Computed values

## Ga2AlSbAs2 (Imm2), (100) surface, 8.3 Å film
DFT (PBEsol) results
electron affinity (EA): 4.12 eV

## Li1 S2 Sc1 (R-3m, no. 166), P replacing S, substituted fraction x = 1/14
DFT (PBE) results
ΔE_sub: 3.03 eV

## Ge6 Nb1 Ta2(001) slab (C222, no. 21), t_film = 6.7 Å
DFT (PBEsol) results
surface energy per unit area: 2.11 J/m^2

## Ge2PBr, Se substituting for Br in a sheet, 1 in 8
DFT (PBE) results
unit-cell parameter a: 3.766 Å
lattice constant b: 4.685 Å
vertical height h between the lowest and highest atoms: 8.654 Å
⟨d_NN⟩ (dopant site, 2-fold coordination): 2.451 Å
change in the in-plane area per atom: 1.173 %